Simulation summary

Compound	Symmetry	measured	Method	Result
DyAlB4	Pbam	-	r2SCAN	density 6.34 g/cm³; energy above competing phases 8 meV/atom; states at Fermi level 0.12 per eV per atom
selenium(IV) oxide (SeO2)	R-3, #148	SeO2 (selenolite, tetragonal, P42/mbc): density 4.161 g/cm³ (299 K, X-ray diffraction)	r²SCAN+rVV10	density 4.20 g/cm³; cohesive energy 3.51 eV/atom
CoV2Se4	C2/m, #12	-	r2SCAN	density 5.98 g/cm³; energy above competing phases 19 meV/atom; cohesive energy 4.25 eV/atom
La3Ti2Ge4N11	Pba2, #32	-	r2SCAN	density 5.45 g/cm³; cohesive energy 5.48 eV/atom
LiCu2TaS4	P-42m	-	r2SCAN	density 4.03 g/cm³; energy above competing phases 16 meV/atom; cohesive energy 4.57 eV/atom
Y2Sn2O5S2	I4/mmm, #139	-	r²SCAN+rVV10	density 5.24 g/cm³; energy above competing phases 155 meV/atom; cohesive energy 5.64 eV/atom
CrGeO4	Cmmm, #65	-	r2SCAN	density 5.53 g/cm³; cohesive energy 5.09 eV/atom; states at Fermi level 0.096 per eV per atom
La3Pd3Se4	I-43d, #220	-	r2SCAN	density 7.68 g/cm³; energy above competing phases 212 meV/atom; cohesive energy 4.89 eV/atom; states at Fermi level 1.03 per eV per atom